| formula | system | method | remark | interatomic distance between the reacting tungsten and oxygen atoms at the transition state [Å] | interatomic distance between the reacting fluorine and aluminum atoms at the transition state [Å] | interatomic distance between the reacting tungsten and fluorine atoms at the transition state [Å] | interatomic distance between the reacting oxygen and aluminum atoms at the transition state [Å] |
|---|---|---|---|---|---|---|---|
| amorphous Al2O3 with 7.2 OH per nm² | reaction WF6 → WF5* + F* at a full inhibitor layer of aniline (bound by aniline + OH* → C6H6N* + H2O; 4.5 per nm²), less one molecule per cell,, 1.11 nm² cell | r2SCAN+rVV10 | an unconfirmed saddle; one patch of a glass that a learned potential made; the slab has a lower form | 2.06 | 2.20 | 2.52 | 1.91 |